DFT results

SevenNet-0 (machine-learned potential) gives a Na-for-Pt substitution in 1T-PtSe2 (substitution level 1/18) (remark: doubtful: it includes the strain energy of another functional's geometry) a substitution energy of 0.4 eV.
HSE06 hybrid DFT gives a neutral Ba monovacancy in orthorhombic Ba2Lu2O5 (#46) (supercell size: 36 atoms) a calculated widest gap near the Fermi level of 3.525 eV, a calculated gap between filled and empty levels of 0.000 eV and a largest spin moment on one atom of 0.256 μB.
PET-OMAD-S (machine-learned potential) gives a Se-for-P substitution (next to 2 Ga and 2 In) in orthorhombic ordered In0.375Ga0.625P0.25Sb0.75 (#25) (substitution level 1/4) a substitution energy of -0.4 eV.
r2SCAN meta-GGA predicts that a neutral S vacancy in LiNiSO4F (P-1) (32-atom cell, from the pure elements) has a formation energy of 9.8 eV.
r2SCAN+SOC gives the (100) surface of D0a NbPt3 (film thickness 6.8 Å) a work function of 5.1 eV.
vdW-DF-cx predicts that a Bi-for-Sn substitution in orthorhombic Al4O7Sn (#31) (substitution level 1/4) (remark: doubtful: it includes the strain energy of another functional's geometry) has a substitution energy of 1.9 eV.
DFT (PBEsol) gives trigonal AgAl3Cu4 (#156) a density of states within about 0.4 eV of the Fermi level of 0.296 states/eV per atom.
In the lab, Si0.5Ge0.5 (alloy, amorphous) shows an optical gap of 1.43 eV (film, hydrogenated a-Si,Ge:H, about 50 at.% Ge, magnetron sputtered, Tauc plot). r2SCAN meta-GGA gives the (100) surface of monoclinic ordered Si0.5Ge0.5 (#5) (H-terminated 3.5 Å slab) a calculated band gap of 3.6 eV.
r2SCAN meta-GGA gives Hg substituting for Na in Cs2NaLi3As2 (Pm) (1 in 4) a lattice constant a of 6.917 Å, a lattice constant b of 4.617 Å, a lattice constant c of 7.232 Å, a mean distance from the doped site to its 6 nearest neighbours of 2.850 Å and a change in volume per atom of 0.335 %.
DFT-LDA predicts that a Li-for-Si substitution in tetragonal O2Si (#122) (Li doping level: 6.25%) has a net spin moment of the cell of 3 μB and a largest spin moment on one atom of 0.590 μB.
r2SCAN meta-GGA gives the (100) surface of tetragonal BaPRu (#129) (film thickness 4.0 Å) a surface energy of 1.1 J/m2.
DSH gives a F-for-O substitution (site 2 of 2) in rhombohedral Na2O6TeTi (#146) (substitution level 1/18) a calculated widest gap near the Fermi level of 2.662 eV, a calculated gap between filled and empty levels of 2.656 eV, a net spin moment of the cell of 1 μB and a largest spin moment on one atom of 0.208 μB.
HSE06 hybrid DFT gives In substituting for V in HfV2O7 (Pa-3) (1 in 8) a lattice constant a of 8.919 Å, a mean distance from the doped site to its 4 nearest neighbours of 1.995 Å and a change in volume per atom of 1.831 %.
r2SCAN meta-GGA gives a Si-for-As substitution (next to 1 Al and 3 Ga) in tetragonal ordered Ga0.625Al0.375As (#115) (substitution level 1/32) a calculated widest gap near the Fermi level of 1.321 eV and a calculated gap between filled and empty levels of 0.000 eV.
HSE06 hybrid DFT gives a neutral H interstitial in Cs4HBr3 (Cmmm) (32-atom cell) a calculated widest gap near the Fermi level of 2.574 eV, a calculated gap between filled and empty levels of 0.573 eV, a net spin moment of the cell of 1 μB and a largest spin moment on one atom of 0.024 μB.
MACE-MPA-0 (machine-learned potential) predicts that a neutral vanadium monovacancy (site 2 of 3) in tetragonal Mo4V3W (#123) (32 atoms per supercell, pure elements as reference) has a formation energy of 3.7 eV.